| Crystal | Theory | Remark | Reaction energy E_rxn, non-interacting separate adsorbates [eV] |
|---|---|---|---|
| the reaction CH3* → CH2* + H* on Co(0001) | optB88-vdW//rev-vdW-DF2 | not checked against measurements | 0.14 |